Calculated properties

We ran r²SCAN on the (0001) surface of Nb2Ni3Ga in P63/mmc and found that its r²SCAN ΔE_ads(F) is -1.796 eV.
We ran r²SCAN on a (111)-oriented eta-carbide-type Cu₂Ti₄O surface and found that its r²SCAN ΔE_ads(F) is -3.026 eV.
We ran r²SCAN on Ti3PtN in R-3c and found that its r²SCAN ΔE_ads(F) is -2.72 eV.
We ran r²SCAN on a (011̄2)-oriented trigonal Ta₂ZrC₃ surface in #164 (slab: large) and found that its r²SCAN ΔE_ads(F) is -1.508 eV.